Computed values

orthorhombic MnFePtNi (space group Pmm2), -1% biaxial strain in the (001) plane | DFT (PBE) | net magnetic moment μ: 0.00 μ_B/atom
magnetite (triiron tetraoxide) (space group Fd-3m) | RPBE | net magnetic moment μ: 0.57 μ_B/atom; vs measured: saturation moment per atom 0.583 μB (magnetite, saturation moment per formula unit)
tetragonal Na2LaNdO4 (space group I-4m2), +3% uniaxial strain along [110] | DFT (PBEsol) | net magnetic moment μ: 0.38 μ_B/atom
β-iron monoboride (space group Pnma), spins ferromagnetic | DFT-LDA | net magnetic moment μ: 0.55 μ_B/atom; vs measured: FeB (FeB type, Pnma): saturation moment per atom 0.56 μB (bulk magnetic measurements)
cubic YFO (YFeO3) (space group Pm-3m) | PBEsol+U | net magnetic moment μ: 0.98 μ_B/atom
orthorhombic RbFe2S3 (space group Cmcm), +1.6% uniaxial strain along [100] | DFT (r2SCAN) | net magnetic moment μ: 0.83 μ_B/atom
Heusler MnNi2Ge (space group Fm-3m), -1.5% uniaxial strain along [001] | optB88-vdW | net magnetic moment μ: 0.92 μ_B/atom
orthorhombic Mn2Co2PdNi3 (space group Pmm2) | DFT (PBEsol) (remark: doubtful) | net magnetic moment μ: 1.21 μ_B/atom
SbFeO3 (space group R3m), +4.5% uniaxial strain along [1-100] | LAK | net magnetic moment μ: 0.99 μ_B/atom
cubic rubidium nickel trifluoride (RbNiF3) (space group Pm-3m) | LAK | net magnetic moment μ: 0.00 μ_B/atom; vs measured: RbNiF3 (6H, P63/mmc): saturation moment per atom 0.152 μB
monoclinic Co2PtAl4 (space group Cm) | WC | net magnetic moment μ: 0.09 μ_B/atom
orthorhombic Fe2PtNi (space group Cmmm) | DFT (PBEsol) | net magnetic moment μ: 1.59 μ_B/atom
orthorhombic Sr2ScMnO5F (space group Pmmm) | DFT (PBEsol) (remark: not the ground state) | net magnetic moment μ: 0.30 μ_B/atom
orthorhombic LaCr4Cu3O12 (space group Immm) | DFT (r2SCAN) | net magnetic moment μ: 0.00 μ_B/atom
RuNiPd (space group Fmm2) | DFT (PBE) | net magnetic moment μ: 0.28 μ_B/atom
orthorhombic ferric antimonate (FeSbO4) (space group Cmmm), +2.4% uniaxial strain along [010] | rSCAN | net magnetic moment μ: 0.00 μ_B/atom